Calculated properties

1. InN8Sc5Y2 [C222]: r2SCAN formation energy -1.83 eV/atom
2. CdCl4Zn [C2/m], ultrathin sheet, 1L: PBE+D3(BJ) formation energy -1.15 eV/atom
3. MoP [P-6m2]: WC (remark: doubtful: it includes the strain energy of another functional's geometry) formation energy -0.75 eV/atom
4. cubic CsSnCl3 [Pm-3m]: PBEsol formation energy -1.48 eV/atom
5. CdMgO3Zn [Cm]: PBEsol formation energy -1.69 eV/atom
6. Cs2F6Si [Fm-3m]: r²SCAN+rVV10 formation energy -3.48 eV/atom; vs lab value: formation enthalpy -2801 kJ/mol (298 K)
7. GeHgSe2 [Pmn21]: PBEsol formation energy -0.17 eV/atom
8. Al6As5P [Cm]: PBEsol formation energy -0.46 eV/atom
9. CoNi2RuSi8 [R-3m]: PBE formation energy -0.39 eV/atom
10. Al2GaInN6Sc2 [Amm2]: PBE formation energy -0.86 eV/atom
11. ReSTe [R3m], ultrathin sheet, 1L: PBE+D3(BJ) formation energy 0.03 eV/atom
12. NiRu3 [Pmmm]: PET-OMat-S (machine-learned potential) formation energy 0.13 eV/atom